According to r2SCAN meta-GGA, BC7K (Pmmm) (remark: with most of the surface rearranged) has an area-averaged γ of the equilibrium crystal shape (ECS) of 0.86 J m-2, a percentage of total facet area from the dominant form in the equilibrium morphology of 70 %, an equilibrium crystal shape (ECS) flatness of 6.69, a crystal elongation from the Wulff construction of 1.08, an equilibrium morphology sphericity of 0.55 and a formation energy of a 5-nanometer particle of 0.029 eV/atom.
According to RPBE, the (001) facet of AlB2Ta2 (Pmmn) (slab: large) has an E_ads of CO (RPBE) of -0.80 eV.
According to r2SCAN+rVV10, the (20-1) facet of Ag3S4Sb (C2) (remark: perhaps lowered by a distortion) has a surface energy of 0.42 J m-2.
According to r2SCAN meta-GGA, GaPd2Sb (P21/c) has an atomic volume of 17.9 A^3/atom.
According to r2SCAN meta-GGA, Al3Nb2Ti (P4/mmm) has a shear modulus G of 69 GPa and an elastic modulus of 179 GPa.
At the r2SCAN meta-GGA level, Be2S3Zn (P31) shows a bulk modulus of 90 GPa.
According to r2SCAN meta-GGA, the (210) facet of BaGeHfO6Sr (F-43m) has a surface energy of 1.47 J m-2.
At the HSE06 hybrid DFT level, BiLaO4 (C2/c) shows a calculated minimum direct band gap of 2.47 eV.
At the r2SCAN meta-GGA level, AlGeLaO6Sr (F-43m) shows a calculated E_gap of 4.16 eV.
At the r2SCAN+rVV10 level, CsFO3Te (P21/c) shows an atomic volume of 19.8 A^3/atom.
At the HSE06 hybrid DFT level, As2BaCu2Mg2P2Sr2 (P-3) shows a calculated E_gap of 1.15 eV.
At the DD-r2SCANH with spin-orbit coupling level, AlBaP3Th (Cmcm) shows an E_g^dir − E_g (DD-r2SCANH) of 0.17 eV.
According to r2SCAN meta-GGA, Os2Si2Zr (I4/mmm) has an E_form of -0.66 eV/atom.
At the r2SCAN+rVV10 level, TlF3·H2O (C2/m) shows a calculated E_gap of 2.73 eV.
According to r2SCAN meta-GGA, BHgLiO3 (P-6) has a crystal density of 6.56 g cm⁻³, an energy above the convex hull of competing phases of 53 meV atom⁻¹ and an atomisation energy per atom of 4.58 eV/atom.
At the r2SCAN+rVV10 level, Mg3TeSe2 (Cmcm) shows a shear modulus G of 33 GPa and an elastic modulus of 83 GPa.